DFT results

## MoAs [I41md]
DFT (PBEsol) results
cell volume per atom: 16 A^3/atom

## GeSb2Te4 [I-4m2]
r2SCAN+rVV10 results
length of lattice vector a: 6.046 Å
c: 11.96 Å
crystal density: 6.281 g/cm3
avg. NN distance rNN: 2.988 Å
smallest separation between any germanium atom and another atom: 2.940 Å
experimental value: GeSb2Te4 (stable, layered, R-3m): density 6.467 g/cm³ (calculated from lattice parameters)

## Co2AuBi [P21], at 4 GPa
DFT (PBE) results
net magnetization: 0.7 μB per atom

## spinel CdY2Se4 [Fd-3m]
PET-OMat-S (machine-learned potential) results
cell volume per atom: 29 A^3/atom